Within PBE+D3(BJ), In2Al5Ga3Sb10 (Pm) (remark: doubtful: the gap is so narrow that the bands may be inverted) is found to have a directionally averaged hole effective mass (harmonic mean) of 0.104 mₑ. Within PBE+D3(BJ), a sheet of SiS2 (P21/c) (1L) is found to have a directionally averaged hole effective mass (harmonic mean) of 1.436 mₑ. InAlO3 (R3c) was studied in PBE (remark: doubtful), where its directionally averaged hole effective mass (harmonic mean) equals 2.648 mₑ. Within PBEsol, Al4GaInP6 (P3m1) is found to have a directionally averaged hole effective mass (harmonic mean) of 0.365 mₑ, a G_Hill of 43.86 GPa, a modulus of elasticity (Hill average) of 111.8 GPa, a second-order elastic constant C11 of 149.2 GPa, a second-order elastic constant C12 of 53.33 GPa and a second-order elastic constant C13 of 44.27 GPa. Within PBE, Ga4Al2P3As3 (Cm) is found to have a directionally averaged hole effective mass (harmonic mean) of 0.212 mₑ, a G_Hill of 43.89 GPa, a modulus of elasticity (Hill average) of 109.0 GPa, a highest phonon frequency at q = 0 for the cell used in the calculation of 402.9 cm⁻¹, a ΔE_mix vs. P3m1 Ga2PAs and P3m1 Al2PAs of 2.715 meV/atom and a ν_VRH of 0.242. A sheet of bismuthinite (Bi2S3) (1L) was studied in r²SCAN+D3(BJ), where its directionally averaged hole effective mass (harmonic mean) equals 0.619 mₑ. Zn5MgS2Se3Te (Pm) was studied in LDA, where its directionally averaged hole effective mass (harmonic mean) equals 0.278 mₑ. Within LDA, Al2Ga3As3P2 (Cm) is found to have a directionally averaged hole effective mass (harmonic mean) of 0.198 mₑ and a ΔE_mix vs. Cm Ga3Al2P5 and Cm Ga3Al2As5 of 8.040 meV/atom.